Calculations on the (110) surface of alpha-CsCl (Pm-3m) (11.5 Å film) with TPSS (remark: doubtful: it includes the strain energy of another functional's geometry) yield a surface energy of 0.11 J/m2.

Calculations on Li2AgSn(110) surface (F-43m, no. 216) (7.0 Å slab) with DFT-PBEsol (remark: doubtful: it includes the strain energy of another functional's geometry) yield a surface energy of 0.82 J/m2.

Calculations on the (001) surface of Cu (Fm-3m) (14.3 Å film) with DFT (LDA) (remark: doubtful: it includes the strain energy of another functional's geometry) yield a surface energy of 2.00 J/m2. In experiments on Cu (fcc, Fm-3m), the mean surface energy is 1.7 J/m².

Calculations on a (0001) slab of SnO2 (tin dioxide) (P3_221, no. 154) (8.3 Å slab) with MACE-MPA-0 (machine-learned potential) yield a surface energy of 0.30 J/m2.

With DFT-r2SCAN, we obtain for rhombohedral cadmium titanate(10-11) surface (4.3 Å slab) a surface energy of 1.13 J/m2.

Calculations on Nb2HfO6(001) surface (P4_2/mnm, no. 136) (4.5 Å slab) with SevenNet-0 (machine-learned potential) yield a surface energy of 1.36 J/m2.

Calculations on CoNi3(0001) surface (P6_3/mmc, no. 194) (6.0 Å slab) with MACE-MPA-0 (machine-learned potential) yield a surface energy of 2.08 J/m2.

Calculations on the (100) surface of Hg5Se2Te3 (C2) (15.4 Å film) with revPBE (remark: doubtful: it includes the strain energy of another functional's geometry) yield a surface energy of 0.19 J/m2.

Calculations on ordered Cd0.5Zn0.5S(11-20) surface (P3m1, no. 156) (3.9 Å slab) with PET-OMAD-S (machine-learned potential) yield a surface energy of 0.33 J/m2.

Calculations on C54 titanium disilicide(001) surface (Fddd, no. 70) (10.7 Å slab) with DFT (LDA) (remark: doubtful: it includes the strain energy of another functional's geometry) yield a surface energy of 2.27 J/m2.

Calculations on the (010) surface of SiO2 (Cc) (4.3 Å film) with WC (remark: doubtful: it includes the strain energy of another functional's geometry) yield a surface energy of 0.54 J/m2. Experimentally, SiO2 (phase not stated) has a mean surface energy of 0.287 J/m².

With DFT-PBE, we obtain for antifluorite sodium selenide(110) surface (Fm-3m, no. 225) (4.8 Å slab) a surface energy of 0.31 J/m2.